Computed values

CaMg30CrO32 (P4/mmm) | r²SCAN+U | site-projected magnetic moment of Cr: 3.16 μ_B